Calculated properties

When an isolated W adatom on W(110) with 0.25 ML of Ge substituted into the surface layer is calculated with r2SCAN+rVV10 (remark: the added element's arrangement is assumed), the distance to the nearest W atom (at the easiest hop's saddle) is 2.33 Å, the height above the clean surface's outermost atom (at the easiest hop's saddle) is 1.39 Å, the Bader charge (at the easiest hop's saddle) is -0.03 e and the magnitude of its Hirshfeld spin moment (at the easiest hop's saddle) is 0.00 μB.